Calculated properties

crystal	symmetry	system	theory	remark	result
wurtzite aluminium nitride	-	Na_i, in the lowest form on its migration path	DFT (PBEsol)	depends on the cell's size; not checked against measurements	lowest principal value of the elastic dipole tensor for q = +1, E_F = E_VBM (positive = expansive) 11.2 eV; intermediate principal double-force moment of the defect (elastic dipole, positive = expansive), charge +1, Fermi level at the top of the valence band 11.2 eV; elastic dipole tensor, max. principal value (q = +1, E_F at VBM, > 0 for expansion) 15.5 eV
ZnTe	F-43m	interstitial H, in its lowest form at each charge	HSE06 hybrid DFT	not checked against measurements	lowest principal value of the elastic dipole tensor for q = +1, E_F = E_VBM (positive = expansive) 5.0 eV; intermediate principal double-force moment of the defect (elastic dipole, positive = expansive), charge +1, Fermi level at the top of the valence band 5.0 eV; elastic dipole tensor, max. principal value (q = +1, E_F at VBM, > 0 for expansion) 7.1 eV
alpha-quartz silicon(IV) oxide	-	B_i, in its lowest form at each charge	r2SCAN meta-GGA	not checked against measurements	lowest principal value of the elastic dipole tensor for q = +1, E_F = E_VBM (positive = expansive) -9.9 eV; intermediate principal double-force moment of the defect (elastic dipole, positive = expansive), charge +1, Fermi level at the top of the valence band 2.9 eV; elastic dipole tensor, max. principal value (q = +1, E_F at VBM, > 0 for expansion) 21.4 eV
diamond cubic Si	Fd-3m	As on Si's site next to Zn on Si's site, in its lowest form at each charge	HSE06 hybrid DFT	the spin is unsure	lowest principal value of the elastic dipole tensor for q = +1, E_F = E_VBM (positive = expansive) 1.2 eV; intermediate principal double-force moment of the defect (elastic dipole, positive = expansive), charge +1, Fermi level at the top of the valence band 1.2 eV; elastic dipole tensor, max. principal value (q = +1, E_F at VBM, > 0 for expansion) 8.4 eV
θ-copper dialuminide	I4/mcm, no. 140	In_Cu	r2SCAN meta-GGA	not checked against measurements	lowest principal elastic dipole moment (positive sign: defect expands the lattice) 11.5 eV; intermediate principal elastic dipole component (sign convention: positive = expansive) 11.5 eV; maximum eigenvalue of the elastic dipole tensor P_ij (positive = expansive) 15.3 eV
ordered Hf0.5Zr0.5O2	Pc, no. 7	C_i, an ordered alloy, in the lowest form on its migration path	DFT (PBEsol)	a rival form or path lies close; not checked against measurements	lowest principal value of the elastic dipole tensor for q = +4, E_F = E_VBM (positive = expansive) 6.7 eV; intermediate principal double-force moment of the defect (elastic dipole, positive = expansive), charge +4, Fermi level at the top of the valence band 17.7 eV; elastic dipole tensor, max. principal value (q = +4, E_F at VBM, > 0 for expansion) 25.7 eV
4H-carborundum	-	B_Si–O_i complex, in its lowest form at each charge	DD-r²SCAN	not checked against measurements	lowest principal value of the elastic dipole tensor for q = -1, E_F = E_VBM (positive = expansive) -4.1 eV; intermediate principal double-force moment of the defect (elastic dipole, positive = expansive), charge -1, Fermi level at the top of the valence band -3.6 eV; elastic dipole tensor, max. principal value (q = -1, E_F at VBM, > 0 for expansion) 22.1 eV
zinc-blende gallium monoarsenide	F-43m, no. 216	C_As–V_As complex, in its lowest form at each charge	r2SCAN meta-GGA	-	minimum principal component of the elastic dipole tensor for q = 0 (positive = expansive) -23.5 eV; second-largest principal component of the elastic dipole tensor for charge state 0 (positive if the defect expands the lattice) -14.0 eV; elastic dipole tensor, max. principal value (q = 0, > 0 for expansion) -10.0 eV
sinoite (disilicon dinitride oxide)	-	F_O–O_N complex, in its lowest form at each charge	r2SCAN meta-GGA	not checked against measurements	lowest principal value of the elastic dipole tensor for q = -2, E_F = E_VBM (positive = expansive) -11.7 eV; intermediate principal double-force moment of the defect (elastic dipole, positive = expansive), charge -2, Fermi level at the top of the valence band 11.8 eV; elastic dipole tensor, max. principal value (q = -2, E_F at VBM, > 0 for expansion) 21.7 eV
germanium-I	-	As_i, in the lowest form on its migration path	r2SCAN meta-GGA	a rival form or path lies close; this method missed its lab check	lowest principal value of the elastic dipole tensor for q = +1, E_F = E_VBM (positive = expansive) 10.4 eV; intermediate principal double-force moment of the defect (elastic dipole, positive = expansive), charge +1, Fermi level at the top of the valence band 11.4 eV; elastic dipole tensor, max. principal value (q = +1, E_F at VBM, > 0 for expansion) 20.8 eV
o-hafnium(IV) oxide	Pca2_1, no. 29	C_O, in its lowest form at each charge	HSE06 hybrid DFT	the supercell may bias an open shell's anisotropy; not checked against measurements	lowest principal value of the elastic dipole tensor for q = -1, E_F = E_VBM (positive = expansive) 3.2 eV; intermediate principal double-force moment of the defect (elastic dipole, positive = expansive), charge -1, Fermi level at the top of the valence band 7.8 eV; elastic dipole tensor, max. principal value (q = -1, E_F at VBM, > 0 for expansion) 10.9 eV
theta-aluminum(III) oxide	-	N_O–V_Al complex, in its lowest form at each charge	HSE06 hybrid DFT	the supercell may bias an open shell's anisotropy; not checked against measurements	minimum principal component of the elastic dipole tensor for q = 0 (positive = expansive) -3.0 eV; second-largest principal component of the elastic dipole tensor for charge state 0 (positive if the defect expands the lattice) -2.9 eV; elastic dipole tensor, max. principal value (q = 0, > 0 for expansion) 18.3 eV
zinc-blende Si0.5Ge0.5	-	Sn_i, an ordered alloy, in the lowest form on its migration path	HSE06 hybrid DFT	a rival form or path lies close; not checked against measurements	minimum principal component of the elastic dipole tensor for q = 0 (positive = expansive) 10.8 eV; second-largest principal component of the elastic dipole tensor for charge state 0 (positive if the defect expands the lattice) 13.1 eV; elastic dipole tensor, max. principal value (q = 0, > 0 for expansion) 20.7 eV
monoclinic gallium sesquioxide	-	K_i, in the lowest form on its migration path	DFT (PBEsol)	a rival form or path lies close; not checked against measurements	lowest principal value of the elastic dipole tensor for q = +1, E_F = E_VBM (positive = expansive) 15.8 eV; intermediate principal double-force moment of the defect (elastic dipole, positive = expansive), charge +1, Fermi level at the top of the valence band 19.2 eV; elastic dipole tensor, max. principal value (q = +1, E_F at VBM, > 0 for expansion) 30.4 eV
wurtzite gallium mononitride	-	P_Ga, in its lowest form at each charge	DD-r²SCAN	not checked against measurements	lowest principal value of the elastic dipole tensor for q = +2, E_F = E_VBM (positive = expansive) -10.5 eV; intermediate principal double-force moment of the defect (elastic dipole, positive = expansive), charge +2, Fermi level at the top of the valence band -4.8 eV; elastic dipole tensor, max. principal value (q = +2, E_F at VBM, > 0 for expansion) -4.8 eV
zinc-blende indium monophosphide	F-43m, no. 216	Ga_In–V_In complex, in the lowest form on its migration path	r2SCAN meta-GGA	this method missed its lab check	lowest principal value of the elastic dipole tensor for q = -3, E_F = E_VBM (positive = expansive) -13.9 eV; intermediate principal double-force moment of the defect (elastic dipole, positive = expansive), charge -3, Fermi level at the top of the valence band -13.5 eV; elastic dipole tensor, max. principal value (q = -3, E_F at VBM, > 0 for expansion) -12.4 eV
c-boron nitride	-	V_B–V_N complex, in its lowest form at each charge	HSE06 hybrid DFT	not checked against measurements	lowest principal value of the elastic dipole tensor for q = -2, E_F = E_VBM (positive = expansive) -1.0 eV; intermediate principal double-force moment of the defect (elastic dipole, positive = expansive), charge -2, Fermi level at the top of the valence band -1.0 eV; elastic dipole tensor, max. principal value (q = -2, E_F at VBM, > 0 for expansion) 0.2 eV
C54-titanium disilicide	-	N_i, in the lowest form on its migration path	DFT (PBEsol)	a rival form or path lies close; not checked against measurements	lowest principal elastic dipole moment (positive sign: defect expands the lattice) -0.3 eV; intermediate principal elastic dipole component (sign convention: positive = expansive) 8.0 eV; maximum eigenvalue of the elastic dipole tensor P_ij (positive = expansive) 18.1 eV
rock-salt magnesium monoxide	-	Na_Mg–V_O complex, in its lowest form at each charge	r2SCAN meta-GGA	not checked against measurements	lowest principal value of the elastic dipole tensor for q = +1, E_F = E_VBM (positive = expansive) 5.4 eV; intermediate principal double-force moment of the defect (elastic dipole, positive = expansive), charge +1, Fermi level at the top of the valence band 10.0 eV; elastic dipole tensor, max. principal value (q = +1, E_F at VBM, > 0 for expansion) 10.0 eV
MnP-type nickel monosilicide	Pnma, no. 62	Al_Ni	RPBE	not checked against measurements	lowest principal elastic dipole moment (positive sign: defect expands the lattice) 5.4 eV; intermediate principal elastic dipole component (sign convention: positive = expansive) 8.0 eV; maximum eigenvalue of the elastic dipole tensor P_ij (positive = expansive) 9.8 eV
beta-Si3N4	P63/m	interstitial Pt, in the lowest form on its migration path	HSE06 hybrid DFT	not checked against measurements	minimum principal component of the elastic dipole tensor for q = 0 (positive = expansive) 4.4 eV; second-largest principal component of the elastic dipole tensor for charge state 0 (positive if the defect expands the lattice) 4.4 eV; elastic dipole tensor, max. principal value (q = 0, > 0 for expansion) 8.0 eV
calcium difluoride (CaF2)	Fm-3m, no. 225	Na_Ca, in its lowest form at each charge	HSE06 hybrid DFT	the supercell may bias an open shell's anisotropy; not checked against measurements	minimum principal component of the elastic dipole tensor for q = 0 (positive = expansive) -0.7 eV; second-largest principal component of the elastic dipole tensor for charge state 0 (positive if the defect expands the lattice) 3.4 eV; elastic dipole tensor, max. principal value (q = 0, > 0 for expansion) 3.6 eV
hcp cobalt metal	P6_3/mmc, no. 194	Sc_Co	RPBE	this method missed its lab check	lowest principal elastic dipole moment (positive sign: defect expands the lattice) 9.1 eV; intermediate principal elastic dipole component (sign convention: positive = expansive) 9.1 eV; maximum eigenvalue of the elastic dipole tensor P_ij (positive = expansive) 11.4 eV
hexagonal close-packed titanium	-	Pd_Ti	RPBE	the same calculation in PBEsol missed its lab check	lowest principal elastic dipole moment (positive sign: defect expands the lattice) -2.6 eV; intermediate principal elastic dipole component (sign convention: positive = expansive) -2.6 eV; maximum eigenvalue of the elastic dipole tensor P_ij (positive = expansive) -2.2 eV